Calculated properties

DFT-r2SCAN run on Ba2Au(PO4)2 (space group C2/m, monoclinic) finished: highest magnetic moment on any atom = 0.48 μB, saturation magnetization = 0.00 T, energy of the lowest non-ferromagnetic order relative to the ferromagnetic state = -44 meV per magnetic atom
HSEsol run on cesium silver tantalum sulfide (Cs2AgTaS4) (space group Fddd, orthorhombic) finished: calculated bandgap energy = 3.1 eV
r2SCAN+U+rVV10 run on cesium chromium chloride (Cs2CrCl4) (space group Cmce, orthorhombic) finished: ΔHf = -2.0 eV atom⁻¹
DFT-r2SCAN run on barium bismuth telluride (Ba4Bi2Te) (space group I4/mmm, tetragonal) finished: average volume per atom = 53 Å^3/atom
DFT-r2SCAN run on Li6CoO4 (space group P42/nmc) finished: ΔHf = -1.8 eV atom⁻¹
DFT-r2SCAN run on potassium vanadium hydride (KVH3) (space group P63/mmc, hexagonal) finished: highest magnetic moment on any atom = 1.66 μB, saturation magnetization = 0.00 T, energy of the lowest non-ferromagnetic order relative to the ferromagnetic state = -341.7 meV per magnetic atom
DFT-r2SCAN run on uranium nickel silicide (UNiSi) (space group Pnma, orthorhombic) finished: ρ = 10.64 g/cm³, energy relative to competing phases = 31 meV per atom, cohesive energy Ec = 5.48 eV atom⁻¹, DOS at EF = 0.67 per eV per atom
DFT-r2SCAN run on Cs2HgCdF6 (space group Fm-3m) finished: calculated bandgap energy = 2.5 eV
DFT-r2SCAN run on lanthanum lutetium fluoride (LaLuF6) (space group P21/m, monoclinic) finished: G-modulus = 41 GPa, Young's modulus of elasticity = 109 GPa
DFT-HSE06 run on intermetallic CsCaBi (space group P4/nmm, tetragonal) finished: calculated minimum direct band gap = 1.70 eV
r2SCAN+U run on iron fluoride (Fe2F7) (space group I4/mmm, tetragonal) finished: total magnetic moment per atom = 0.0 μB per atom
DFT-PBE run on Li5BrCl4 (space group I4/m, tetragonal) finished: average volume per atom = 18 Å^3/atom
DFT-r2SCAN run on Ti2Rh (space group I4/mmm) finished: bulk elastic modulus = 174 GPa
DFT-r2SCAN run on SmAg5Sb2 (space group P4/nmm) finished: average volume per atom = 21 Å^3/atom
DFT-r2SCAN run on EuRhIr (space group Imma) finished: average volume per atom = 18 Å^3/atom
r2SCAN+D4 run on N2S4O2 (space group P-1, triclinic) finished: ΔHf = -0.1 eV atom⁻¹